At the HISS level, V_Si near the SiO2/Si(111) interface (Si side of interface 1, 4.9 Å in, site bound to 4 Si) (remark: one site in one model; shallow levels aren't counted; a nearby site is lower; a lower state of another sort isn't counted) shows a q(EF = E_VBM), Si of 1 e and a stable charge state with the Fermi level at the conduction band minimum of Si of -1 e.